First-principles data

At the r²SCAN level, Ca10(PO4)6Te in P-3 shows a closest P–O contact distance of 1.53 Å, a closest Ca–O contact distance of 2.33 Å and a closest Ca–Te contact distance of 3.10 Å.
According to r2SCAN+rVV10, BiSn₂Ba in Cmcm, no. 63 has a nearest-neighbour Sn–Sn distance of 3.05 Å, a closest Sn–Bi contact distance of 3.26 Å and a closest Ba–Bi contact distance of 3.51 Å.
At the r²SCAN level, SrYAuS3 in Cmcm shows a closest Au–S contact distance of 2.46 Å, a closest Y–S contact distance of 2.79 Å and a closest Sr–S contact distance of 2.97 Å.
At the r²SCAN level, InZnAgCa in F4̄3m, no. 216 shows a closest Ca–Ag contact distance of 3.00 Å and a closest Zn–In contact distance of 3.00 Å.
At the r²SCAN level, AlPdMg in Pnma, no. 62 shows a closest Pd–Al contact distance of 2.49 Å and a closest Mg–Pd contact distance of 2.78 Å.
According to r²SCAN, Ir₅Cr₂Mo in Fmm2, no. 42 has a closest Cr–Ir contact distance of 2.63 Å, a closest Mo–Ir contact distance of 2.65 Å and a nearest-neighbour Ir–Ir distance of 2.67 Å.
According to r²SCAN, cubic Laves phase Cr₂Ta has a nearest-neighbour Cr–Cr distance of 2.44 Å and a closest Ta–Cr contact distance of 2.86 Å.
At the r²SCAN level, CaPtAu3 in Cmcm shows a nearest-neighbour Au–Au distance of 2.71 Å, a nearest-neighbour Pt–Pt distance of 2.73 Å and a closest Ca–Au contact distance of 3.01 Å.